compound, symmetry, method, states at the Fermi level per eV per atom of its element (Ni 3d), states at the Fermi level per eV per atom of its element (Au 5d), states at the Fermi level per eV per atom of its element (Bi 6s), states at the Fermi level per eV per atom of its element (Bi 6p)
monoclinic NiAuBi3, C2/m, r2SCAN, 0.38, 0.075, 0.023, 0.40